HISS predicts that a near-interface V_Si at the polar faces of 4H-SiC under nitrided SiO2 (d = 3.2 Å into 4H-SiC, interface 1, 4H-SiC (0001) (Si face)/nitrided SiO2) (remark: one site in one model; shallow levels aren't counted; the defect moves or rebonds away from this site; its rebonding leaves an atom further out short of a bond; a broken-symmetry spin state) has a stable charge with the Fermi level at the VBM of 4H-SiC of 2 e and a stable charge with the Fermi level at the CBM of 4H-SiC of -3 e.